Computed values

loss of one Cl atom from adsorbed MoCl4 to the Mo(110) surface, leaving MoCl3* and Cl* by rev-vdW-DF2 (remark: the barrier may be too low, as DFT didn't follow the whole path; it probably has a faster way to split) => length of the breaking Mo-Cl bond in the transition state 3.28 Å, magnitude of the TS imaginary frequency with the slab atoms held fixed 87 cm⁻¹, net Bader charge on the adsorbate in the activated complex -1.75 e, ΔE_ZPE‡ for the forward reaction -0.01 eV